DFT results

HSE06 predicts that MnHfSe4 (space group P2/m) has a calculated minimum direct band gap of 0.47 eV.
HSE06 predicts that GaCrTe3 (space group P21/m, monoclinic) has a calculated minimum direct band gap of 0.53 eV.
GW (G0W0 from r2SCAN) predicts that anhydrite (CaSO4) has a calculated minimum direct band gap of 10.24 eV, a QP weight at the VBM of 0.81 and a quasiparticle weight at the conduction band minimum of 0.87.
r2SCAN gives CsZnPO4 (space group Pna21, orthorhombic) a calculated minimum direct band gap of 4.77 eV.
HSE06 gives C12H12F6N4Si (space group P-1, triclinic) a calculated minimum direct band gap of 4.54 eV and a calculated E_gap with SO coupling of 4.45 eV.
HSE06 gives NbOBr2 (space group C2) a calculated minimum direct band gap of 1.95 eV and a calculated E_gap with SO coupling of 1.78 eV.
r2SCAN predicts that Bi2SiO5 (space group Pnma, orthorhombic) has a calculated minimum direct band gap of 3.53 eV and a calculated E_gap with SO coupling of 2.64 eV.
HSE06 predicts that full-Heusler Fe2HfSi has a calculated minimum direct band gap of 2.05 eV, a calculated E_gap with SO coupling of 1.95 eV and a calculated lowest direct bandgap including spin-orbit interaction of 1.98 eV.
HSE06 predicts that GdScO3 (space group Imma) has a calculated minimum direct band gap of 5.34 eV.
r2SCAN+rVV10 gives Mg2SnCl6 (space group P-31m) a calculated minimum direct band gap of 3.91 eV and a calculated E_gap with SO coupling of 3.65 eV.
HSE06 gives K2Nb3Br9 (space group C2/m) a calculated minimum direct band gap of 1.47 eV and a calculated E_gap with SO coupling of 1.43 eV.
r2SCAN+rVV10 predicts that NaIn3I8 (space group C2/m, monoclinic) has a calculated minimum direct band gap of 2.11 eV and a calculated E_gap with SO coupling of 1.89 eV.
HSE06 predicts that Ba2SbO5 (space group Pnma, orthorhombic) has a calculated minimum direct band gap of 0.21 eV.
HSE06 gives Li2ZrWN4 (space group Pmn21, orthorhombic) a calculated minimum direct band gap of 3.48 eV, a calculated E_gap with SO coupling of 3.13 eV and a calculated lowest direct bandgap including spin-orbit interaction of 3.44 eV.
r2SCAN predicts that Na2MnHfS4 (space group P2/m, monoclinic) has a calculated minimum direct band gap of 0.74 eV and a calculated E_gap with SO coupling of 0.72 eV.
HSE06 predicts that CrRh2S4 (space group P4122, tetragonal) has a calculated minimum direct band gap of 0.18 eV.
HSE06 predicts that MgGaAlSe4 (space group I-4, tetragonal) has a calculated minimum direct band gap of 3.37 eV, a calculated E_gap with SO coupling of 3.25 eV and a calculated lowest direct bandgap including spin-orbit interaction of 3.25 eV.
GW (G0W0 from r2SCAN) gives Zn3O(SO4)2 (space group P21/m, monoclinic) a calculated minimum direct band gap of 6.84 eV, a QP weight at the VBM of 0.80, a quasiparticle weight at the conduction band minimum of 0.86, a calculated E_gap with SO coupling of 6.84 eV and a calculated lowest direct bandgap including spin-orbit interaction of 6.84 eV.
HSE06 predicts that W2MoSe2S4 (space group P3m1, trigonal) has a calculated minimum direct band gap of 1.01 eV, a calculated E_gap with SO coupling of 0.73 eV and a calculated lowest direct bandgap including spin-orbit interaction of 0.73 eV.
HSE06 predicts that InCrCl4 (space group C2/c) has a calculated minimum direct band gap of 2.28 eV.
HSE06 gives PdIn6Ga2O8 (space group Fm-3m, cubic) a calculated minimum direct band gap of 1.93 eV and a calculated E_gap with SO coupling of 1.85 eV.
HSE06 gives Rb2NaEuBr6 (space group Fm-3m, cubic) a calculated minimum direct band gap of 1.62 eV.
HSE06 predicts that Ba3PbF8 (space group I4/mmm, tetragonal) has a calculated minimum direct band gap of 7.16 eV, a calculated E_gap with SO coupling of 6.30 eV and a calculated lowest direct bandgap including spin-orbit interaction of 6.41 eV.
HSE06 predicts that CoPO4 (space group Pna21, orthorhombic) has a calculated minimum direct band gap of 3.07 eV.